| Compound | Symmetry | Case | Theory | Remark | Result |
|---|---|---|---|---|---|
| Si9Sn | I-4 | Al_Sn center, sublattice concentration 1/4 | r2SCAN | - | unit-cell parameter a 8.742 Å; lattice parameter c 5.531 Å; ⟨dNN⟩ (dopant site, 4-fold coordination) 2.454 Å; ΔV_atom/V_atom -0.763 % |
| YRuO3 | Pnma | (001) surface, 7.7 Å film | HSEsol | - | maximum site-projected spin moment 1.815 Bohr magnetons |
| Li4IrO4 | I4/m | (110) surface, 10.1 Å film | MACE-MPA-0 (machine-learned potential) | not the ground state | surface energy γ 0.58 J m-2 |
| Sc3Si2Zn4 | P31m | Ga_Si center, sublattice concentration 1/6 | r2SCAN | - | density of states within about 0.4 eV of the Fermi energy 0.303 states/eV per atom |
| Au5In2 | C2/c | (001) surface, 11.3 Å film | HSE06 | - | work function Φ 4.34 eV |
| CrN2Ti | P-3m1 | Mn_Cr center (site 1 of 2), sublattice concentration 1/12 | r2SCAN | not the ground state | density of states within about 0.4 eV of the Fermi energy 0.305 states/eV per atom; spin polarization near the Fermi level 4.55 %; M_tot per cell 34.13 Bohr magnetons; maximum site-projected spin moment 3.808 Bohr magnetons |
| ZrTa3C4 | Pmmm | Hf substituting for Zr, 1 in 4 | PBEsol | - | density of states within about 0.4 eV of the Fermi energy 0.314 states/eV per atom |
| Ag4CaP2 | P4_2/mnm | - | PET-OMat-S (machine-learned potential) | - | E_form -0.30 eV per atom |
| Bi4MgSr2Zn | I-4m2 | (100)-oriented surface, slab thickness = 4.5 Å | r2SCAN+SOC | doubtful: it includes the strain energy of another functional's geometry | surface energy γ 0.43 J m-2 |
| Nb4W3 | R-3m | - | MACE-MPA-0 (machine-learned potential) | - | bulk modulus B0 258 GPa |
| Cu2Sb-type AlGeMn | - | - | PBEsol+DMFT | - | largest paramagnetic-state d-shell local moment at long times 1.789 Bohr magnetons; largest unscreened (instantaneous) d-shell local moment 2.481 Bohr magnetons |
| SrCd2 | Imma | (110) surface, 4.3 Å film | HSE06 | - | work function Φ 2.88 eV |